formula & symmetry & functional & E_form [eV per atom] \\
\hline
cubic MgZnO2 & Fd-3m, no. 227 & HSE06 & -2.11 \\